Relaxed structures from a DFT study of Ni on Si's site at the C core of the basal 90° Shockley partial in SiC (P63mc)

They can include metastable forms and reference structures, such as a clean host or a free molecule. Learned potentials proposed many of the starting structures, and made any amorphous part.

The defect in the dipole's cell (C448NiSi447, net moment 2 μB), relaxed in r2SCAN:
896
Lattice="19.5304 -20.1947 -1.4829 17.7455 20.1947 1.5496 0 0 12.3107" pbc="T T T"
C 7.01 -2.98 -0.084
Si 5.331 -2.255 -0.105
C 19.1 -17.97 -0.04
Si 20.897 -17.346 -0.041
C 20.981 -15.451 -0.016
C 15.688 -15.425 -0.017
Si 17.462 -14.802 -0.012
Si 22.774 -14.826 -0.01
C 17.499 -12.908 0.011
C 22.813 -12.92 0.018
Si 15.736 -12.277 0.013
Si 21.041 -12.286 0.017
Si 26.386 -12.307 0.04
C 10.429 -10.416 0.025
C 15.736 -10.397 0.033
C 21.051 -10.39 0.038
C 26.397 -10.391 0.049
Si 13.963 -9.78 0.034
Si 19.272 -9.76 0.04
Si 24.618 -9.745 0.047
C 8.648 -7.952 0.006
C 29.973 -7.822 0.05
Si 10.42 -7.357 0.04
C 31.813 -5.315 0.025
Si 6.934 -4.853 -0.032
Si 28.179 -4.574 0.035
C 33.735 -2.811 -0.011
C 28.169 -2.601 0
Si 31.967 -2.149 -0.026
C 13.941 -7.901 0.053
C 19.25 -7.864 0.061
C 24.615 -7.828 0.064
Si 15.696 -7.26 0.062
Si 21.022 -7.23 0.067
Si 26.399 -7.176 0.065
C 10.412 -5.508 0.065
C 15.645 -5.376 0.089
C 20.968 -5.339 0.089
C 26.383 -5.255 0.08
Si 12.139 -4.82 0.089
Si 17.393 -4.728 0.094
Si 22.738 -4.692 0.096
C 12.085 -2.935 0.139
C 17.278 -2.835 0.119
C 22.621 -2.799 0.127
Si 15.482 -2.22 0.13
Si 20.794 -2.187 0.122
Si 26.225 -2.075 0.133
C 20.577 -0.304 0.142
Si 18.772 0.322 0.133
Si 10.322 -2.407 0.165
C 15.255 -0.334 0.16
Si 13.426 0.276 0.209
Si 24.048 0.37 0.198
C 25.842 -0.22 0.302
C 9.898 -0.569 0.467
C 8.307 -0.559 1.1
C 29.621 -0.194 1.301
C 4.433 -2.88 1.444
Si 7.888 -2.392 1.442
Si 2.71 -2.215 1.447
C 2.925 -0.32 1.405
Si 4.751 0.291 1.36
Si 31.411 0.386 1.422
C 4.911 2.183 1.413
Si 6.747 2.771 1.423
Si 18.243 -17.333 1.502
C 23.654 -15.47 1.525
C 18.327 -15.441 1.523
Si 14.833 -14.777 1.525
Si 20.109 -14.812 1.527
C 14.857 -12.894 1.548
Si 7.766 -7.351 1.539
C 7.779 -5.495 1.522
C 30.999 -2.758 1.527
Si 34.669 -2.185 1.522
Si 29.209 -2.05 1.499
C 34.878 -0.291 1.485
Si 36.682 0.333 1.495
C 31.586 2.275 1.496
Si 33.359 2.882 1.508
Si 28.166 3.02 1.525
C 6.812 4.681 1.485
C 28.179 4.869 1.54
Si 29.948 5.451 1.537
C 8.63 7.236 1.545
C 12.208 9.783 1.548
Si 10.43 10.441 1.542
C 15.8 12.31 1.529
C 21.1 12.283 1.533
Si 17.584 12.932 1.526
Si 22.871 12.886 1.535
Si 12.242 12.976 1.527
C 17.644 14.824 1.503
C 22.908 14.762 1.51
Si 14.099 15.486 1.501
Si 19.434 15.451 1.498
C 19.553 17.348 1.465
Si 17.809 17.995 1.466
C 20.15 -12.913 1.552
C 25.487 -12.942 1.572
Si 13.091 -12.272 1.55
Si 18.383 -12.283 1.553
Si 23.711 -12.294 1.563
C 13.088 -10.406 1.568
C 18.388 -10.394 1.574
C 23.724 -10.388 1.581
Si 11.313 -9.807 1.567
Si 16.613 -9.766 1.576
Si 21.942 -9.754 1.582
Si 27.291 -9.744 1.592
C 11.302 -7.946 1.579
C 16.588 -7.876 1.598
C 21.928 -7.85 1.602
C 27.296 -7.816 1.6
Si 13.054 -7.3 1.594
Si 18.352 -7.243 1.604
Si 23.706 -7.208 1.607
Si 29.08 -7.168 1.588
C 13.02 -5.426 1.623
C 18.295 -5.356 1.628
C 23.665 -5.309 1.628
C 29.092 -5.234 1.576
Si 9.542 -4.918 1.605
Si 14.753 -4.754 1.633
Si 20.054 -4.714 1.633
Si 30.924 -4.659 1.561
Si 25.445 -4.645 1.631
C 21.25 2.229 1.649
C 26.43 2.39 1.639
Si 17.706 2.837 1.644
Si 22.988 2.877 1.647
C 12.241 4.679 1.608
C 17.617 4.726 1.614
C 22.922 4.761 1.612
Si 8.619 5.3 1.558
Si 14.025 5.336 1.606
Si 19.381 5.365 1.609
Si 24.664 5.431 1.597
C 13.994 7.242 1.579
C 19.34 7.258 1.584
C 24.643 7.301 1.578
C 29.954 7.32 1.558
Si 12.206 7.87 1.57
Si 17.56 7.88 1.579
Si 22.869 7.894 1.58
Si 28.18 7.921 1.563
C 17.551 9.771 1.557
C 22.856 9.766 1.563
Si 15.777 10.408 1.55
Si 21.089 10.396 1.556
Si 26.397 10.38 1.566
C 9.557 -3.087 1.673
C 14.653 -2.862 1.667
C 19.935 -2.821 1.658
C 25.351 -2.745 1.669
Si 12.87 -2.264 1.69
Si 18.127 -2.202 1.659
Si 23.487 -2.157 1.67
C 17.923 -0.317 1.674
C 23.22 -0.279 1.723
Si 16.11 0.308 1.688
Si 21.42 0.338 1.685
C 10.529 2.067 1.654
C 15.944 2.201 1.655
Si 12.317 2.783 1.673
C 12.579 -0.382 1.777
Si 10.701 0.173 1.926
Si 26.624 0.544 1.884
Si 7.473 0.203 2.74
Si 28.832 0.548 2.805
C 5.606 -0.374 2.871
C 7.582 2.073 2.93
C 19.1 -17.97 3.039
Si 20.898 -17.346 3.038
Si 6.933 -4.854 3.045
C 7.008 -2.981 2.993
Si 5.326 -2.26 2.972
C 32.237 -0.263 2.975
Si 2.07 0.32 2.954
Si 34.035 0.349 3.019
C 2.234 2.212 2.976
C 34.204 2.239 3.045
C 29.008 2.395 3.041
Si 4.048 2.826 2.969
Si 30.767 2.943 3.042
Si 5.928 5.335 3.026
C 14.976 14.842 3.043
C 20.288 14.806 3.043
Si 22.068 15.42 3.039
Si 16.778 15.465 3.038
C 16.894 17.363 3.011
C 20.982 -15.451 3.062
C 15.688 -15.425 3.06
Si 17.462 -14.802 3.066
Si 22.775 -14.827 3.068
C 17.499 -12.908 3.088
C 22.814 -12.921 3.096
Si 15.736 -12.277 3.09
Si 21.041 -12.286 3.095
Si 26.387 -12.311 3.119
C 10.429 -10.416 3.102
C 15.736 -10.397 3.111
C 21.052 -10.391 3.116
C 26.398 -10.393 3.127
Si 13.963 -9.78 3.111
Si 19.272 -9.76 3.118
Si 24.618 -9.746 3.125
C 8.648 -7.953 3.084
C 13.941 -7.902 3.131
C 19.25 -7.864 3.139
C 24.615 -7.829 3.142
C 29.973 -7.822 3.128
Si 10.42 -7.358 3.117
Si 15.697 -7.26 3.14
Si 21.022 -7.231 3.144
Si 26.399 -7.176 3.143
C 10.412 -5.509 3.143
C 31.813 -5.316 3.103
Si 28.179 -4.574 3.113
C 33.735 -2.811 3.067
C 28.169 -2.601 3.078
Si 31.967 -2.149 3.052
C 9.533 4.712 3.098
C 25.546 4.832 3.136
C 30.812 4.816 3.071
Si 11.32 5.305 3.133
Si 16.713 5.355 3.147
Si 22.032 5.382 3.147
Si 27.301 5.466 3.09
C 11.319 7.234 3.11
C 16.673 7.253 3.122
C 21.996 7.267 3.123
C 27.295 7.326 3.1
Si 9.531 7.867 3.09
Si 14.887 7.875 3.115
Si 20.221 7.883 3.12
Si 25.52 7.912 3.113
C 9.537 9.792 3.081
C 14.883 9.774 3.093
C 20.208 9.767 3.098
C 25.511 9.773 3.106
Si 13.105 10.419 3.086
Si 18.438 10.404 3.092
Si 23.738 10.385 3.099
C 13.127 12.331 3.068
C 18.457 12.299 3.069
C 23.739 12.258 3.079
Si 14.92 12.945 3.064
Si 20.234 12.917 3.067
C 15.646 -5.377 3.166
C 20.968 -5.339 3.167
C 26.383 -5.255 3.158
Si 12.14 -4.823 3.166
Si 17.393 -4.729 3.171
Si 22.738 -4.693 3.174
C 12.086 -2.939 3.217
C 17.28 -2.836 3.197
C 22.621 -2.799 3.205
Si 10.322 -2.417 3.244
Si 15.485 -2.222 3.208
Si 20.794 -2.187 3.2
Si 26.225 -2.075 3.21
C 15.262 -0.336 3.236
C 20.578 -0.304 3.22
Si 18.773 0.322 3.211
C 13.264 2.168 3.208
C 18.609 2.215 3.187
C 23.867 2.26 3.192
Ni 9.512 2.7 3.181
Si 15.032 2.819 3.19
Si 20.36 2.851 3.183
Si 25.57 2.97 3.176
C 14.94 4.711 3.151
C 20.277 4.737 3.153
Si 13.437 0.273 3.284
Si 24.047 0.37 3.275
C 25.841 -0.22 3.38
C 9.895 -0.582 3.55
C 8.313 -0.56 4.168
C 29.621 -0.194 4.379
Si 4.755 0.291 4.436
C 4.434 -2.879 4.524
Si 7.888 -2.393 4.518
Si 2.711 -2.215 4.525
C 2.927 -0.319 4.485
Si 31.411 0.386 4.5
C 4.927 2.183 4.501
Si 6.777 2.77 4.495
C 19.553 17.348 4.544
Si 17.809 17.995 4.544
C 18.004 19.891 4.517
Si 18.243 -17.333 4.58
C 23.656 -15.471 4.603
C 18.327 -15.441 4.601
Si 14.832 -14.777 4.603
Si 20.109 -14.812 4.605
C 14.857 -12.894 4.626
C 20.15 -12.913 4.629
Si 13.091 -12.272 4.628
Si 18.382 -12.283 4.631
Si 23.712 -12.294 4.641
C 13.088 -10.406 4.646
Si 11.313 -9.808 4.644
Si 7.766 -7.352 4.616
C 7.778 -5.497 4.599
Si 30.924 -4.659 4.639
C 30.999 -2.758 4.605
Si 34.669 -2.185 4.6
Si 29.208 -2.05 4.576
C 34.879 -0.291 4.563
Si 36.682 0.333 4.574
C 31.586 2.275 4.573
Si 33.359 2.882 4.586
Si 28.166 3.02 4.602
C 6.818 4.678 4.562
C 28.179 4.869 4.618
Si 8.626 5.291 4.628
Si 29.948 5.451 4.615
C 8.633 7.23 4.633
C 29.954 7.32 4.636
Si 12.207 7.87 4.646
Si 28.18 7.921 4.64
C 12.208 9.783 4.628
C 17.551 9.771 4.635
C 22.856 9.766 4.641
Si 10.43 10.441 4.619
Si 15.777 10.408 4.628
Si 21.089 10.396 4.634
Si 26.397 10.379 4.644
C 15.8 12.31 4.607
C 21.099 12.283 4.611
Si 17.584 12.932 4.604
Si 22.871 12.886 4.613
Si 12.242 12.976 4.605
C 17.644 14.824 4.581
C 22.907 14.762 4.588
Si 14.099 15.486 4.578
Si 19.434 15.451 4.576
C 25.487 -12.944 4.65
C 18.388 -10.394 4.652
C 23.725 -10.388 4.659
Si 16.613 -9.766 4.654
Si 21.942 -9.754 4.66
Si 27.291 -9.745 4.669
C 11.302 -7.946 4.656
C 16.588 -7.876 4.676
C 21.928 -7.85 4.68
C 27.296 -7.817 4.678
Si 13.054 -7.3 4.672
Si 18.352 -7.244 4.682
Si 23.707 -7.209 4.684
Si 29.08 -7.169 4.666
C 13.02 -5.427 4.701
C 18.296 -5.356 4.706
C 23.665 -5.31 4.706
C 29.092 -5.234 4.653
Si 9.541 -4.922 4.683
Si 14.755 -4.756 4.71
Si 20.054 -4.714 4.711
Si 25.445 -4.645 4.709
C 14.657 -2.865 4.744
C 19.936 -2.821 4.736
C 25.351 -2.745 4.747
Si 18.128 -2.203 4.737
Si 23.487 -2.157 4.748
C 15.947 2.201 4.734
C 21.25 2.229 4.727
C 26.43 2.39 4.717
Si 12.33 2.772 4.732
Si 17.707 2.838 4.722
Si 22.988 2.877 4.725
C 12.243 4.674 4.681
C 17.618 4.726 4.692
C 22.922 4.761 4.69
Si 14.024 5.334 4.683
Si 19.382 5.365 4.687
Si 24.664 5.431 4.674
C 13.995 7.242 4.657
C 19.341 7.258 4.662
C 24.643 7.301 4.656
Si 17.56 7.88 4.657
Si 22.869 7.894 4.658
C 9.554 -3.092 4.751
Si 12.876 -2.27 4.765
C 12.595 -0.393 4.849
C 17.924 -0.317 4.752
C 23.22 -0.279 4.8
Si 16.112 0.308 4.766
Si 21.42 0.338 4.763
C 10.593 2.041 4.771
Si 10.735 0.165 4.986
Si 26.623 0.544 4.961
Si 7.495 0.206 5.813
C 5.621 -0.361 5.946
Si 28.832 0.548 5.882
Si 5.332 -2.254 6.049
Si 2.071 0.321 6.032
C 7.687 2.105 6.029
Si 4.052 2.827 6.048
C 19.101 -17.97 6.116
Si 20.898 -17.345 6.115
C 20.982 -15.451 6.14
C 15.688 -15.425 6.138
Si 17.462 -14.801 6.143
Si 22.775 -14.826 6.145
Si 6.934 -4.854 6.123
C 7.01 -2.981 6.071
C 33.735 -2.811 6.145
Si 31.967 -2.149 6.13
C 32.237 -0.263 6.052
Si 34.035 0.349 6.096
C 2.237 2.213 6.055
C 34.204 2.239 6.122
C 29.008 2.395 6.119
Si 30.767 2.943 6.12
C 30.812 4.816 6.148
Si 5.93 5.333 6.103
C 13.127 12.331 6.146
C 18.457 12.299 6.147
Si 14.92 12.945 6.142
Si 20.234 12.917 6.145
C 14.976 14.842 6.121
C 20.288 14.806 6.121
Si 22.069 15.42 6.118
Si 16.778 15.465 6.116
C 16.894 17.363 6.089
C 17.499 -12.908 6.166
C 22.814 -12.921 6.173
Si 15.736 -12.277 6.168
Si 21.041 -12.286 6.173
Si 26.389 -12.314 6.196
C 10.429 -10.416 6.18
C 15.736 -10.397 6.188
C 21.052 -10.391 6.194
C 26.399 -10.395 6.204
Si 13.963 -9.78 6.189
Si 19.272 -9.76 6.196
Si 24.619 -9.747 6.202
C 8.648 -7.953 6.162
C 13.941 -7.902 6.209
C 19.25 -7.864 6.217
C 24.616 -7.83 6.219
C 29.973 -7.823 6.205
Si 10.42 -7.359 6.195
Si 15.697 -7.26 6.218
Si 21.022 -7.231 6.222
Si 26.399 -7.176 6.22
C 10.412 -5.51 6.221
C 15.646 -5.377 6.245
C 20.968 -5.339 6.245
C 26.383 -5.255 6.236
C 31.812 -5.316 6.181
Si 12.14 -4.823 6.244
Si 17.393 -4.729 6.249
Si 28.179 -4.574 6.19
C 28.169 -2.601 6.156
Si 9.541 2.697 6.19
C 9.53 4.626 6.186
C 14.94 4.711 6.229
C 20.277 4.737 6.231
C 25.546 4.832 6.214
Si 11.323 5.297 6.207
Si 16.713 5.354 6.225
Si 22.032 5.382 6.224
Si 27.301 5.466 6.168
C 11.311 7.221 6.186
C 16.673 7.253 6.2
C 21.996 7.267 6.2
C 27.295 7.326 6.178
Si 9.531 7.869 6.17
Si 14.886 7.874 6.193
Si 20.221 7.883 6.197
Si 25.52 7.912 6.191
C 9.538 9.792 6.159
C 14.883 9.773 6.171
C 20.208 9.767 6.176
C 25.511 9.772 6.184
Si 13.106 10.419 6.164
Si 18.438 10.404 6.17
Si 23.737 10.385 6.177
C 23.739 12.258 6.157
Si 22.738 -4.693 6.252
C 12.085 -2.938 6.293
C 17.28 -2.836 6.275
C 22.621 -2.799 6.282
Si 10.321 -2.416 6.318
Si 15.485 -2.221 6.285
Si 20.794 -2.187 6.278
Si 26.225 -2.075 6.288
C 15.262 -0.336 6.314
C 20.578 -0.304 6.298
Si 18.772 0.322 6.289
C 13.266 2.169 6.29
C 18.608 2.215 6.266
C 23.867 2.26 6.27
Si 15.032 2.819 6.269
Si 20.359 2.851 6.261
Si 25.57 2.97 6.254
Si 13.438 0.275 6.361
Si 24.047 0.37 6.353
C 25.842 -0.22 6.457
C 9.9 -0.585 6.619
C 8.314 -0.559 7.249
C 29.621 -0.194 7.456
Si 4.76 0.292 7.514
C 4.437 -2.876 7.601
Si 7.889 -2.392 7.596
Si 2.713 -2.214 7.603
C 2.931 -0.318 7.561
C 34.879 -0.291 7.64
Si 31.411 0.386 7.577
C 4.939 2.184 7.576
Si 6.779 2.769 7.582
C 6.821 4.677 7.641
C 19.553 17.349 7.622
Si 17.81 17.995 7.622
C 18.005 19.891 7.595
Si 18.242 -17.333 7.657
C 23.656 -15.47 7.679
C 18.327 -15.441 7.678
Si 14.832 -14.777 7.681
Si 20.108 -14.812 7.682
C 14.857 -12.894 7.703
C 20.15 -12.913 7.707
C 25.488 -12.944 7.727
Si 13.091 -12.272 7.706
Si 18.382 -12.283 7.709
Si 23.712 -12.294 7.718
C 13.088 -10.406 7.724
C 18.388 -10.394 7.73
C 23.725 -10.388 7.736
Si 11.313 -9.807 7.722
Si 16.613 -9.765 7.732
Si 21.942 -9.754 7.737
Si 27.291 -9.746 7.747
C 11.302 -7.946 7.734
Si 7.766 -7.351 7.694
Si 29.08 -7.169 7.743
C 7.779 -5.496 7.677
C 29.092 -5.234 7.731
Si 30.924 -4.659 7.717
C 30.998 -2.758 7.682
Si 34.669 -2.185 7.677
Si 29.208 -2.05 7.654
Si 36.682 0.333 7.651
C 31.585 2.275 7.651
Si 33.359 2.882 7.663
Si 28.166 3.02 7.68
C 28.179 4.869 7.696
Si 8.628 5.287 7.708
Si 29.948 5.451 7.693
C 8.637 7.219 7.707
C 13.993 7.24 7.734
C 19.34 7.258 7.74
C 24.643 7.301 7.734
C 29.954 7.32 7.714
Si 12.204 7.865 7.724
Si 17.56 7.88 7.735
Si 22.869 7.894 7.735
Si 28.18 7.921 7.718
C 12.207 9.779 7.705
C 17.551 9.771 7.713
C 22.856 9.766 7.718
Si 10.43 10.44 7.697
Si 15.777 10.408 7.706
Si 21.089 10.396 7.712
Si 26.397 10.379 7.722
C 15.8 12.31 7.684
C 21.099 12.283 7.689
Si 17.584 12.932 7.682
Si 22.871 12.886 7.69
Si 12.242 12.976 7.682
C 17.644 14.824 7.659
C 22.908 14.762 7.666
Si 14.099 15.486 7.656
Si 19.434 15.451 7.654
C 16.588 -7.876 7.754
C 21.928 -7.85 7.757
C 27.296 -7.817 7.755
Si 13.054 -7.299 7.75
Si 18.352 -7.243 7.759
Si 23.707 -7.209 7.762
C 13.02 -5.426 7.779
C 18.295 -5.356 7.783
C 23.665 -5.31 7.783
Si 9.541 -4.92 7.761
Si 14.753 -4.754 7.788
Si 20.054 -4.714 7.789
Si 25.445 -4.645 7.786
C 9.556 -3.09 7.829
C 14.653 -2.861 7.822
C 19.935 -2.821 7.814
C 25.351 -2.745 7.824
Si 12.869 -2.263 7.842
Si 18.127 -2.202 7.815
Si 23.487 -2.156 7.826
C 17.923 -0.317 7.83
Si 16.11 0.308 7.845
Si 21.42 0.338 7.841
C 10.515 2.083 7.806
C 15.944 2.201 7.815
C 21.25 2.229 7.805
C 26.43 2.39 7.794
Si 12.309 2.769 7.805
Si 17.705 2.837 7.801
Si 22.988 2.877 7.803
C 12.238 4.672 7.76
C 17.617 4.726 7.77
C 22.922 4.761 7.767
Si 14.022 5.332 7.76
Si 19.381 5.365 7.765
Si 24.664 5.431 7.752
C 12.581 -0.379 7.925
C 23.22 -0.279 7.878
Si 26.624 0.544 8.039
Si 10.71 0.183 8.053
Si 7.493 0.207 8.899
C 5.62 -0.36 9.026
Si 28.832 0.548 8.96
C 7.011 -2.979 9.149
Si 5.332 -2.254 9.127
C 32.236 -0.262 9.13
Si 2.072 0.321 9.109
C 7.683 2.106 9.116
C 2.239 2.213 9.13
Si 4.054 2.827 9.123
C 19.099 -17.97 9.192
Si 20.896 -17.345 9.19
C 20.981 -15.451 9.216
C 15.688 -15.425 9.216
Si 17.462 -14.802 9.221
Si 22.774 -14.825 9.222
C 17.499 -12.908 9.244
Si 15.736 -12.277 9.246
C 8.648 -7.952 9.239
Si 6.934 -4.853 9.201
C 33.735 -2.811 9.222
C 28.169 -2.601 9.233
Si 31.967 -2.149 9.207
Si 34.035 0.349 9.174
C 34.203 2.239 9.199
C 29.008 2.395 9.197
Si 30.767 2.943 9.198
C 30.812 4.816 9.226
Si 5.929 5.334 9.182
Si 27.301 5.466 9.246
Si 9.531 7.867 9.246
C 9.537 9.79 9.236
C 14.883 9.773 9.248
Si 13.105 10.417 9.241
Si 18.439 10.404 9.248
C 13.127 12.33 9.224
C 18.458 12.299 9.224
C 23.739 12.258 9.235
Si 14.92 12.945 9.22
Si 20.234 12.918 9.223
C 14.975 14.841 9.199
C 20.289 14.807 9.198
Si 22.07 15.422 9.195
Si 16.778 15.465 9.194
C 16.894 17.363 9.167
C 22.813 -12.92 9.25
Si 21.04 -12.286 9.25
Si 26.387 -12.312 9.274
C 10.429 -10.416 9.258
C 15.736 -10.397 9.266
C 21.051 -10.39 9.271
C 26.399 -10.394 9.282
Si 13.963 -9.78 9.267
Si 19.272 -9.76 9.273
Si 24.619 -9.746 9.28
C 13.941 -7.901 9.287
C 19.25 -7.864 9.295
C 24.615 -7.829 9.297
C 29.973 -7.822 9.283
Si 10.42 -7.358 9.273
Si 15.696 -7.26 9.296
Si 21.022 -7.231 9.3
Si 26.399 -7.176 9.298
C 10.412 -5.508 9.299
C 15.645 -5.376 9.322
C 20.968 -5.339 9.322
C 26.383 -5.255 9.313
C 31.812 -5.315 9.258
Si 12.139 -4.82 9.322
Si 17.393 -4.728 9.327
Si 22.738 -4.692 9.329
Si 28.179 -4.574 9.268
C 18.608 2.215 9.344
C 23.868 2.26 9.348
Si 9.537 2.698 9.295
Si 15.02 2.818 9.345
Si 20.359 2.851 9.339
Si 25.57 2.97 9.331
C 9.527 4.628 9.271
C 14.936 4.71 9.307
C 20.277 4.737 9.309
C 25.546 4.832 9.292
Si 11.321 5.297 9.288
Si 16.711 5.353 9.302
Si 22.032 5.382 9.302
C 11.311 7.22 9.265
C 16.672 7.252 9.277
C 21.996 7.267 9.278
C 27.295 7.326 9.255
Si 14.885 7.873 9.27
Si 20.22 7.883 9.275
Si 25.52 7.912 9.268
C 20.208 9.767 9.254
C 25.511 9.773 9.262
Si 23.738 10.385 9.255
C 12.084 -2.934 9.371
C 17.278 -2.835 9.352
C 22.621 -2.799 9.36
Si 10.321 -2.407 9.395
Si 15.482 -2.22 9.363
Si 20.794 -2.187 9.355
Si 26.225 -2.075 9.366
C 15.256 -0.334 9.392
C 20.577 -0.304 9.376
Si 13.428 0.278 9.439
Si 18.772 0.322 9.367
Si 24.048 0.37 9.431
C 13.244 2.17 9.364
C 25.842 -0.22 9.535
C 9.899 -0.571 9.694
C 8.31 -0.557 10.332
C 29.621 -0.194 10.534
C 2.93 -0.318 10.639
Si 4.758 0.293 10.593
Si 18.243 -17.333 10.734
C 4.436 -2.876 10.678
Si 7.889 -2.391 10.676
Si 2.712 -2.214 10.68
Si 29.208 -2.05 10.732
C 34.878 -0.291 10.717
Si 36.682 0.333 10.728
Si 31.411 0.386 10.655
C 4.933 2.184 10.654
C 31.585 2.275 10.729
Si 6.771 2.77 10.662
Si 33.359 2.882 10.741
C 6.818 4.679 10.72
C 17.644 14.824 10.737
C 22.908 14.763 10.743
Si 14.099 15.486 10.734
Si 19.435 15.452 10.732
C 19.554 17.349 10.699
Si 17.81 17.995 10.699
C 18.006 19.892 10.672
C 23.652 -15.47 10.756
C 18.327 -15.441 10.756
Si 14.832 -14.777 10.759
Si 20.109 -14.812 10.76
C 14.857 -12.894 10.781
C 20.15 -12.913 10.784
C 25.485 -12.941 10.804
Si 13.091 -12.272 10.783
Si 18.382 -12.283 10.786
Si 23.71 -12.293 10.796
C 13.088 -10.406 10.801
C 18.388 -10.394 10.808
C 23.724 -10.387 10.814
Si 11.313 -9.807 10.8
Si 16.613 -9.765 10.809
Si 21.941 -9.754 10.815
Si 27.291 -9.744 10.825
C 11.302 -7.946 10.812
C 16.588 -7.876 10.831
C 21.928 -7.85 10.835
C 27.296 -7.816 10.833
Si 7.767 -7.35 10.772
Si 13.054 -7.299 10.828
Si 18.352 -7.243 10.837
Si 23.706 -7.208 10.84
Si 29.08 -7.169 10.821
C 7.78 -5.494 10.755
C 29.092 -5.234 10.808
Si 9.542 -4.917 10.839
Si 30.924 -4.659 10.794
C 30.999 -2.758 10.76
Si 34.669 -2.185 10.755
Si 28.166 3.02 10.758
C 12.236 4.673 10.841
C 17.616 4.726 10.847
C 22.922 4.761 10.845
C 28.179 4.869 10.773
Si 8.624 5.292 10.79
Si 14.021 5.332 10.839
Si 19.38 5.365 10.842
Si 24.664 5.431 10.83
Si 29.948 5.451 10.77
C 8.635 7.223 10.784
C 13.992 7.24 10.813
C 19.34 7.258 10.817
C 24.643 7.301 10.811
C 29.954 7.32 10.791
Si 12.204 7.865 10.803
Si 17.559 7.88 10.812
Si 22.869 7.894 10.813
Si 28.18 7.921 10.796
C 12.207 9.779 10.782
C 17.551 9.771 10.79
C 22.856 9.766 10.796
Si 10.43 10.441 10.774
Si 15.777 10.408 10.783
Si 21.089 10.397 10.789
Si 26.397 10.38 10.8
C 15.8 12.31 10.762
C 21.1 12.283 10.766
Si 17.584 12.932 10.759
Si 22.871 12.887 10.768
Si 12.242 12.976 10.759
C 13.019 -5.425 10.856
C 18.295 -5.355 10.861
C 23.665 -5.309 10.861
Si 14.753 -4.753 10.866
Si 20.054 -4.714 10.866
Si 25.445 -4.645 10.864
C 9.558 -3.085 10.906
C 14.652 -2.86 10.9
C 19.934 -2.821 10.891
C 25.351 -2.745 10.902
Si 12.868 -2.261 10.921
Si 18.126 -2.202 10.893
Si 23.487 -2.156 10.903
C 17.921 -0.316 10.908
Si 16.107 0.308 10.922
Si 21.42 0.338 10.918
C 10.507 2.086 10.905
C 15.938 2.201 10.89
C 21.251 2.229 10.882
C 26.431 2.39 10.872
Si 12.302 2.772 10.892
Si 17.702 2.837 10.878
Si 22.988 2.877 10.88
C 12.577 -0.377 11.006
C 23.22 -0.279 10.956
Si 10.704 0.185 11.139
Si 26.624 0.544 11.117
Si 7.488 0.207 11.98
Si 28.832 0.548 12.038
C 5.617 -0.36 12.104
C 32.236 -0.263 12.207
Si 2.069 0.321 12.186
C 7.672 2.108 12.194
C 2.231 2.213 12.205
Si 4.042 2.828 12.197
C 16.894 17.363 12.244
Si 34.035 0.349 12.251
C 34.204 2.239 12.277
C 29.008 2.395 12.274
Si 30.767 2.943 12.276
C 30.812 4.816 12.304
Si 5.925 5.337 12.261
Si 27.301 5.466 12.323
C 11.31 7.223 12.344
C 27.295 7.326 12.333
Si 9.529 7.872 12.324
Si 14.886 7.874 12.348
Si 25.52 7.912 12.346
C 9.537 9.794 12.313
C 14.883 9.774 12.325
C 20.208 9.767 12.331
C 25.511 9.773 12.34
Si 13.105 10.419 12.318
Si 18.438 10.404 12.325
Si 23.738 10.386 12.332
C 13.127 12.331 12.301
C 18.458 12.299 12.302
C 23.739 12.259 12.312
Si 14.92 12.945 12.297
Si 20.234 12.918 12.3
C 14.976 14.842 12.276
C 20.289 14.807 12.276
Si 22.07 15.422 12.273
Si 16.778 15.465 12.271
C 13.243 2.17 12.444
C 18.608 2.215 12.42
C 23.868 2.26 12.425
Si 9.511 2.713 12.394
Si 15.023 2.82 12.426
Si 20.359 2.851 12.415
Si 25.57 2.97 12.409
C 9.523 4.636 12.35
C 14.937 4.71 12.385
C 20.277 4.737 12.386
C 25.546 4.832 12.37
Si 11.319 5.299 12.369
Si 16.712 5.354 12.38
Si 22.032 5.382 12.38
C 16.672 7.252 12.354
C 21.996 7.267 12.356
Si 20.22 7.883 12.353
C 18.004 19.891 13.749
